Computed values

With PET-MAD, we obtain for a (118)-oriented surface of tetragonal GaNi₇As₂ (I4/mmm) a MLIP molecular adsorption energy of H₂ (MLIP-relaxed structures) of -0.58 eV.